- dissociative electron ionisation of an isolated SeCl molecule into Se⁺, neutral Cl and 2 outgoing electrons: B2GP-PLYP-D3(BJ)//ωB97X-D3(BJ) (remark: not checked against measurements) thermochemical threshold at 0 K 12.24 eV
- second intermediate in the aqueous cleavage of the B-O bond of B(OH)2-OSi(OH)3 (a cluster model of borosilicate glass) by water (helped by H2PO4⁻), 3 further explicit waters, etchant at 1 mol/L, associative path; at this point: adduct: ωB97M-V/SMD//B3LYP-D4 B–O(leaving group) Wiberg bond index 0.80, partial charge on the central B from IAO population analysis 0.88 e, IAO partial charge of the leaving oxygen atom -0.90 e
- loss of one H atom from adsorbed Rh(CH2CHCH2)3 to the Rh(111) surface, leaving Rh(CH2CHCH2)2(CH2CHCH)* and H*, at a NH precoverage of 5.7 per nm², supercell area of 1.57 nm²: rev-vdW-DF2 (remark: the barrier may be too low, as DFT didn't follow the whole path; DFT didn't follow the whole path) TS C···H distance (bond cleavage) 1.49 angstrom, imaginary frequency of the transition state (magnitude, rigid slab) 608 1/cm, net Bader charge of the adsorbate at the transition state -0.10 e, ΔE_ZPE‡ for the forward reaction -0.23 eV
- non-crystalline InGaZnO4, O atom (bonded to 1 In and 2 Ga; 4.00 Å from the defect) at an O vacancy holding two H (charge 0; as two H on metals; the missing O was bonded to 2 In and 1 Zn; nearest metals In at 2.0 Å, In at 2.4 Å, Zn at 3.2 Å, Ga at 3.3 Å and Ga at 3.6 Å): r2SCAN (remark: such values missed their lab check; a learned potential made the glass) ¹⁷O quadrupolar coupling constant C_Q 5.20 MHz, η (EFG) 0.66
- a bilayer of GaSe-type Ga2SSe (Se-Ga-Ga-S from the bottom) on H-MoTe2 in AbA AbbA stacking, sites lettered from the bottom, anions in capitals, strained to a common lattice: r2SCAN+rVV10 (remark: not checked against measurements) energy relative to AbA BccB stacking 70.64 meV per unit cell, interlayer distance between facing atomic planes 4.083 angstrom, Δφ (electrostatic potential in vacuum, above minus below) -201.4 mV
- Al(C2H5)2(dmap) adsorbed on Al/Ni-terminated NiAl(110), dmap: 1-dimethylamino-2-propoxide: rev-vdW-DF2 (remark: this method missed its lab check) binding energy to the surface (negative if bound) -1.71 eV, reaction energy of formation from solid aluminum and the gases CH4, H2O, NH3 and H2 4.09 eV
- Al(CH3)3* on Al-terminated θ-CuAl2(001): rev-vdW-DF2 shortest bond between an Al atom of the adsorbate and an Al atom of the surface 2.70 angstrom, smallest bond length between C of the adsorbate and Al of the surface 2.20 angstrom, longest Al-C bond length in the adsorbate 2.19 angstrom
- EtSH adsorbed on bare MgO(100), coverage 0.71 per nm², intact: r2SCAN+rVV10 net Bader charge of the adsorbate -0.09 e, VL shift upon adsorption 0.04 eV
- polar orthorhombic (Pca21) HfO2 with Al on 12.5% of the cation sites, Ti on 6.25% of the cation sites and compensating vacancies on 3.12% of the O sites, stress-free, one quasi-random Hf26Al4Ti2O62 cell: HSE06 (remark: the polar phase is strongly distorted) mean strain-clamped static permittivity, electronic plus ionic 30.3, εa at fixed strain (static, long axis) 19.6, b-axis static k value at fixed strain 29.7, εc at fixed strain (static, polar axis) 41.7
- polar Pca2_1 HfO2(001) slab between the N faces of two WN(0001) electrodes shorted together, single-domain film of 8 cation layers, sharp interfaces, WN (NiAs structure) strained to the film lattice, P relative to cubic fluorite: PBEsol on r2SCAN+rVV10 geometries (remark: the same calculation in HSE06 missed its lab check; the electrode is strained by up to 6.7%; an electrode reconstructed) n-type Schottky barrier with polarisation pointing away from the interface 1.69 eV, electron barrier height for polarization directed toward the interface 4.08 eV, hole SBH at the interface on the tail side of the polarization vector 2.81 eV, φBp at the interface where P points from the film into the electrode 0.42 eV
- rearranged form of bare β-Si3N4(0001), recoil ejection of N from the surface, kick 25° from the outward normal at a random open azimuth to the N atom, which has 2 N-Si bonds to the surface and is outermost, 1.50 nm² cell at 0 K, one trajectory after a recoil of 9.981 eV: r2SCAN molecular dynamics net upward shift of the nitrogen atom 5.5 fs into the trajectory 0.56 angstrom, net upward shift of the nitrogen atom 10.93 fs into the trajectory 1.02 angstrom, net upward shift of the nitrogen atom 19.22 fs into the trajectory 1.51 angstrom, net upward shift of the nitrogen atom 32.82 fs into the trajectory 2.04 angstrom, net upward shift of the nitrogen atom 53.47 fs into the trajectory 2.51 angstrom
- diamond cubic Si (space group Fd-3m), interstitial Mo, neutral, 1e20 defects/cm³: r2SCAN + T-matrix and Boltzmann transport (remark: this method missed its lab check) defect contribution to the mean phonon scattering rate at 1 THz 0.35 ns⁻¹, defect contribution to the mean phonon scattering rate at 1.5 THz 2.1 ns⁻¹, defect contribution to the mean phonon scattering rate at 2 THz 7.8 ns⁻¹, defect contribution to the mean phonon scattering rate at 3 THz 61 ns⁻¹, defect contribution to the mean phonon scattering rate at 4 THz 160 ns⁻¹, defect contribution to the mean phonon scattering rate at 6 THz 190 ns⁻¹
- Cl at the asymmetric 35.4° grain boundary (1 -4 1)/(-11 -4 5) (Σ27) in L12 Al3Sc, lowest-lying configuration found, 1.88 solute atoms nm⁻²: r2SCAN (remark: not checked against measurements; the solute changed the boundary's structure; a lower structure may exist) mean energy of segregation per solute atom from its most stable position in bulk Al3Sc (negative if exothermic) -4.73 eV
- the reaction CH3OH* → CH2OH* + H* on Ru/Si-terminated CsCl-type RuSi(110): harmonic transition-state theory on r2SCAN+rVV10//rev-vdW-DF2 (remark: the same calculation in rev-vdW-DF2 missed its lab check on barriers) lg(k_fwd/s⁻¹) at 200 °C 1.1, lg(k_fwd/s⁻¹) at 300 °C 3.2, lg(k_fwd/s⁻¹) at 400 °C 4.6, log10(k_rev/s⁻¹) at 300 °C, per site at unit coverages 7.7, log10 of the reaction probability per gas-surface collision at 300 °C -7.2
- gas-phase electron-impact dissociative ionization CF3CO + e⁻ → F⁺ + CF2CO + 2e⁻, parent molecule: trifluoroacetyl radical: PBE0-D3(BJ)//ωB97X-D3(BJ) (remark: not checked against measurements) thermochemical threshold at 0 K 21.22 eV
- amorphous In-Ga oxide (In:Ga = 1:2), O atom (bonded to 2 In and 1 Ga; 2.76 Å from the defect) at an O vacancy holding two H (charge 0; as two H on metals; the missing O was bonded to 1 In and 2 Ga; nearest metals Ga at 1.9 Å, In at 2.4 Å, In at 3.1 Å, Ga at 3.3 Å and Ga at 3.4 Å): r2SCAN (remark: such values missed their lab check; a learned potential made the glass; includes a lasting rearrangement of the glass) ¹⁷O quadrupolar coupling constant C_Q 6.49 MHz, η (EFG) 0.48
- Al2O3 (amorphous, 7.2 surface OH per nm²), C atom (in C2H2; bonded to H and C, and to Al of the surface) of reacted C2H2 (turned into C2H3O (with OH from the slab, on Al)), adsorbed at an areal density of 0.90/nm²: PBEsol ΔSCF on r2SCAN+rVV10 geometries (remark: one small patch, and a learned potential made the glass; the surface is metastable, as it has a lower form; other products may be lower) EB(C 1s) (adsorbate-free surface E_vac = 0, calibrated to one experimental line) 288.20 eV
- gas-phase reaction Al(iPr-amd)(CH3)2 → Al(CH3CH(CH2)NC(CH3)NCH(CH3)CH3)(CH3) + CH4, iPr-amd: N,N'-diisopropylacetamidinate: PBE0-D3(BJ) (remark: the same calculation in ωB97M-V missed its lab check on main-group barriers) activation enthalpy at 298 K (one step) 268.2 kJ/mol, activation entropy at 298 K and 1 bar (one step) -18 J/(mol K)
- (10-14)-oriented MgCl2 surface, reaction Mg(py)2* + 2 Cl* → Mg vacancy + MgCl2(py)2(g) (py = pyridine) at a top Mg atom (originally bonded to 5 Cl), 1.56 nm² supercell: r2SCAN+rVV10 (remark: not checked against measurements; a state may be metastable) E_des of the etch product 2.17 eV
- gaseous WF3⁺, cation of: tungsten trifluoride: ωB97M-V//ωB97X-D3(BJ) (remark: a ground state's spin is unsure; spin-contaminated) ground-state 2S + 1 value 1
- amorphous oxide with a metal composition of In:Ga:Zn = 2:1:1, O atom (bonded to 2 In and 1 Ga at 1.87 to 2.17 Å) (the lower in coupling of 2 such), undefected host, quenched structure no. 7: LAK on r2SCAN geometries (remark: such values missed their lab check; a learned potential made the glass) ¹⁷O quadrupolar coupling constant C_Q 3.77 MHz
- Mo(110)-(2×1)-O (θ = 1/2, 3-fold hollow sites), C atom (in C6H6, which has no bond to the surface; bonded to H and 2 C; one of 6 alike) of reacted (benzene)(1,3-cyclohexadiene)ruthenium (split into C6H8Ru (on Mo and O) and C6H6 (with no bond to the surface)), adsorbed at an areal density of 0.89/nm²: r2SCAN ΔSCF on r2SCAN+rVV10 geometries (remark: not checked against measurements; other products may be lower; a charge-transfer final state, so the main line may lie higher) core-level C 1s binding-energy shift (relative to C bonded to H, 2 C and Ru in gaseous Ru(C6H6)(chd), 1.41, 1.42 and 2.21 Å from its heavy neighbours, after adding the adsorbate-free surface's work function) -1.07 eV, final-state (screening) part of the C 1s shift (relative to C bonded to H, 2 C and Ru in gaseous Ru(C6H6)(chd), 1.41, 1.42 and 2.21 Å from its heavy neighbours, after adding the adsorbate-free surface's work function) -1.59 eV
- dissociative electron attachment to gas-phase Sb(CF3)2 producing Sb(CF3)⁻ and CF3: B2GP-PLYP-D3(BJ)//ωB97X-D3(BJ) (remark: not checked against measurements) thermochemical threshold at 0 K 0.31 eV
- amorphous oxide with a metal composition of In:Ga:Zn = 2:1:2, In atom (neighbours O at 2.09, 2.12, 2.13, 2.18, 2.18 and 2.26 Å; nearest metal Ga at 2.89 Å; 6.94 Å from the defect) at an O vacancy holding one H (charge 0; as H on metal; the missing O was bonded to 2 In and 2 Zn; nearest metals Zn at 1.9 Å, In at 2.1 Å, In at 2.3 Å, Zn at 2.4 Å and Ga at 2.7 Å): LAK on r2SCAN geometries (remark: a learned potential made the glass; it may ionize in a larger cell; this form is never the stable one in HSE06) s contribution to the local spin moment in the PAW sphere 0.002 electrons, on-site p spin magnetisation within the PAW radius 0.000 electrons, l = 2 spin population in the atom's PAW augmentation sphere 0.000 electrons
- bixbyite Y2O3, Y-site Bi, substitutional site 8a, coordination number 6 with O ligands, mean bond length at the site 2.28 Å: DD-RSH-CAM (remark: spin-orbit coupling matters here, and is left out; the host's gap may be too wide) (+2/0) transition level above the valence band 2.92 eV, (+2/0) transition level below the conduction band 4.16 eV, (0/−2) transition level above the valence band 5.68 eV, (0/−2) transition level below the conduction band 1.41 eV
- zinc-blende CdTe (space group F-43m), Sn on Te's site: DD-RSH-CAM (remark: spin-orbit coupling matters here, and is left out) (+2/0) transition level above the valence band 0.78 eV, (+2/0) transition level below the conduction band 1.18 eV, (0/−1) acceptor level above the valence band 1.16 eV, (0/−1) acceptor level below the conduction band 0.81 eV
- the transition state of the gas-phase silylation Rh(CH2CHCH2)3 + SiH2Cl2 → Rh(CH2CHCH2)2(SiHCl2) + CH3CHCH2, singlet path: ωB97X-D3(BJ) bond-breaking Rh···C distance 2.23 angstrom, Rh–C Mayer BO (bond being broken) 0.69, bond-breaking H···Si distance 1.99 angstrom, H–Si Mayer BO (bond being broken) 0.26, Rh···Si separation in the nascent bond 2.29 angstrom, Mayer bond order of the developing rhodium–silicon bond 0.78
- (111) surface of copper with one adatom, reaction CuCl* + PMe3(g) → CuCl(PMe3)* at the added Cu atom (originally bonded to 3 Cu), 1.37 nm² supercell: r2SCAN+rVV10 (remark: not checked against measurements) reaction energy of the ligand uptake step -1.91 eV
- quartz (SiO2) (space group P3221), Si-site Au, charge +1, spin 1, about C1 symmetry, nucleus: O with 2 Si at 1.60 to 1.63 Å, 4.17 Å from the atom with the most spin: HSE06 smallest-magnitude principal value of the ¹⁷O hyperfine tensor 3.98 MHz, ¹⁷O A-tensor eigenvalue of intermediate magnitude 4.16 MHz, ¹⁷O A-tensor eigenvalue of largest magnitude -9.27 MHz, core correction A1c to the ¹⁷O Fermi-contact hyperfine coupling 3.70 MHz
- V + Zn system (two neutral atoms in free space), lowest-energy electronic solution found, head-on encounter, energy as ECM: scalar-relativistic CCSD(T) (remark: not checked against measurements) distance of closest approach r0 at E = 1 eV 2.078 angstrom, distance of closest approach r0 at E = 3 eV 1.847 angstrom, distance of closest approach r0 at E = 10 eV 1.532 angstrom, distance of closest approach r0 at E = 30 eV 1.250 angstrom, distance of closest approach r0 at E = 100 eV 0.970 angstrom, distance of closest approach r0 at E = 300 eV 0.732 angstrom
- Cl/GaAs(110) with 8.9 Cl atoms nm⁻² adsorbed on the originally clean surface, reaction 1/2 Cl2(g) → Cl(surface), 1.35 nm² supercell: HSE06//r2SCAN+rVV10 (remark: r2SCAN+rVV10 missed its lab check on metals; a rebuilt layer, which a real surface needn't reach) average reaction energy from zero to this coverage -1.59 eV, ΔEr averaged over the coverage interval starting at 5.9 nm⁻² and ending at this coverage -1.22 eV
- substitutional Ag on the W site in amorphous WN, avg. over sites: PBEsol on r2SCAN geometries (remark: not checked against measurements; a learned potential made the glass; some hops differ from the host atom's; sites were chosen for an easy hop of the host's atom) binding energy to a neighboring W vacancy (positive = attractive) -0.12 eV